DFT results

## F adatom on the Ir(211) surface with an initial H areal density of 5.5 nm⁻², A = 1.09 nm²
r2SCAN+rVV10//rev-vdW-DF2 results
remark: the same calculation in rev-vdW-DF2 missed its lab check on clean surfaces
adsorption energy (negative if bound): -3.62 eV
change in adsorption energy from the clean surface (positive if weaker): 0.57 eV

## Si(100)-(2×1), with one F on each dimer atom, one impact of a neutral 35 eV Ar atom, incident along the normal, aimed at a point 0.1 Å from the highest Si atom, on a line that passes 0.59 Å from F 1.5 Å above the top and 0.10 Å from Si at the top, slab at 0 K, depths below the host's highest atom, negative above it
r2SCAN molecular dynamics results
remark: one trajectory, not a mean
kinetic energy of the projectile (at 33.1 fs): 8.09 eV
kinetic energy of the projectile (at 45.2 fs): 3.39 eV
kinetic energy of the projectile (at 70.8 fs): 0.62 eV
kinetic energy of the projectile (at 111.2 fs): 0.39 eV
kinetic energy of the projectile (at 186.1 fs): 0.83 eV
kinetic energy of the projectile (at 216.1 fs): 0.86 eV

## hydrogenated amorphous silicon carbonitride (SiCN:H) with 21% H (modelled as Si46N32C26H28), one Cl2 molecule, at one cell's lowest site, centred 1.57 Å from the nearest atom of the undisturbed glass, closest contact Cl to N 2.03 Å
r2SCAN+rVV10 results
remark: not checked against measurements; the glass is a bond-switching model; for the intact gas, which may also react with the glass; the gas is partly an ion, which semilocal DFT favours
solution energy (from the free gas, negative if bound): 1.54 eV
zero-point correction to the solution energy: 0.05 eV

## reaction AlCpI2* → AlI2* + (Cp)* on Al-terminated Al3Ti(110)
optB88-vdW//rev-vdW-DF2 results
remark: the same calculation in rev-vdW-DF2 missed its lab check
activation barrier from the adsorbed reactant: 0.44 eV
energy of the transition state relative to the gas-phase reactant: -1.97 eV